SiOCH, modeled as methylated amorphous SiO2 with 2.8 Si-CH3 and 1.4 OH per nm², inhibitor layer of butyltrihydroxysilane (bound by Si(nBu)(OH)3 → SiC4H11O3* + H*, opening a bond of the surface), surface cell area 1.45 nm² by rev-vdW-DF2//r2SCAN+rVV10 (remark: r2SCAN+rVV10 missed its lab check on layers' densities and losses; one patch of a glass that a learned potential made; the slab may have a lower form) -> saturation coverage θ_sat (filled until no sites remain or further molecules gain over 0.5 eV less than the first) 2.8 molecules per nm²
amorphous Al2O3 with 7.2 OH per nm², inhibitor layer of butylsilane (bound by SiH3(nBu) + H* → SiC4H11* + H2), 1.11 nm² cell by r2SCAN+rVV10 (remark: this method missed its lab check on layers' densities and losses; one patch of a glass that a learned potential made; sensitive to the site; the slab has a lower form) -> saturation coverage θ_sat (filled until no sites remain or further molecules gain over 0.5 eV less than the first) 2.7 molecules per nm²
amorphous HfO2 surface with an OH density of 6.7 nm⁻², inhibitor layer of hexanethiol (bound by HexSH + OH* → C6H13S* + H2O), surface cell area 1.19 nm² by HSE06-D3(BJ)//r2SCAN+rVV10 (remark: r2SCAN+rVV10 missed its lab check on layers' densities and losses; one patch of a glass that a learned potential made; the full layer is unfavourable at 200 °C and 100 Pa) -> saturation coverage θ_sat (filled until no sites remain or further molecules gain over 0.8 eV less than the first) 4.2 molecules per nm²
bare Mo(110), inhibitor layer of 1-hexyne (bound by BuCCH → C6H9* + ½ H2), 1.54 nm² cell by rev-vdW-DF2//r2SCAN+rVV10 (remark: r2SCAN+rVV10 missed its lab check on layers' densities and losses) -> saturation coverage θ_sat (filled until no sites remain or further molecules gain over 2.0 eV less than the first) 5.9 molecules per nm²
bare W(110), inhibitor layer of C6H6 (bound by C6H6 → C6H5* + ½ H2), 1.48 nm² cell by RPBE//r2SCAN+rVV10 (remark: r2SCAN+rVV10 missed its lab check on layers' densities and losses) -> saturation coverage θ_sat (filled until no sites remain or further molecules gain over 2.0 eV less than the first) 2.7 molecules per nm²
bare Ru(0001) surface, inhibitor layer of HCOOH (bound by HCOOH → CHO2* + ½ H2), surface cell area 1.57 nm² by rev-vdW-DF2//r2SCAN+rVV10 (remark: r2SCAN+rVV10 missed its lab check on layers' densities and losses) -> saturation coverage θ_sat (filled until no sites remain or further molecules gain over 1.2 eV less than the first) 7.6 molecules per nm²
amorphous Si3N4 with surface densities of 4.3 NH2 and 4.3 NH per nm², inhibitor layer of trimethoxy(phenyl)silane (bound by SiPh(OMe)3 + H* → SiC8H11O2* + CH4O), surface cell area 1.16 nm² by optB88-vdW//r2SCAN+rVV10 (remark: r2SCAN+rVV10 missed its lab check on layers' densities and losses; one patch of a glass that a learned potential made; the slab has a lower form; this layer may not form) -> saturation coverage θ_sat (filled until no sites remain or further molecules gain over 0.5 eV less than the first) 1.7 molecules per nm²